Calculated properties

r²SCAN run on MnFe3Si4 (space group R3) finished: net magnetic moment μ = 0.65 μB/atom
r²SCAN run on V2PtN (space group P63/mmc) (remark: the magnetic order is undecided) finished: net magnetic moment μ = 0.00 μB/atom